DFT results

A knocked-on silicon atom in cubic Si (Fd-3m, no. 227) ([0.03 -1 0.37] recoil in a 144-atom cell at 0 K, 4-fold Si coordination, launched 43° from the vector to a bonded neighbour, initial line of flight passing 1.2 Å from the Si atom 4.3 Å ahead) was studied in r2SCAN molecular dynamics (remark: not checked against measurements; may be too low, as the damage wasn't relaxed), where its threshold displacement energy (for any lasting damage) equals 15.0 eV and its threshold displacement energy (for a Frenkel pair, not necessarily of the struck atom) equals 15.0 eV.